Within r²SCAN with HSE06's shift, ZrO$_2$–Nb$_2$O$_5$ glass (76.5 mol% ZrO$_2$, 23.5 mol% Nb$_2$O$_5$) (remark: a learned potential made the glass) is found to have a calculated Tauc gap of 4.409 eV and a n (λ = 633 nm) of 2.195.